Simulation summary

We ran DFT (PBEsol) on Cu2Ge2SSe3 (space group Cmmm) and found that its atomic volume is 17.9 Å^3/atom.